We ran rev-vdW-DF2 on HCHO on Al-terminated θ-CuAl₂(001) and found that its ΔZPE of adsorption is 0.09 eV, its adsorbate net charge from Bader charge analysis is -1.69 e, its adsorption-induced work function change at a coverage of one adsorbate per 1.46 nm² is -0.10 eV and its highest harmonic vibrational frequency of the adsorbate is 2991 cm-1.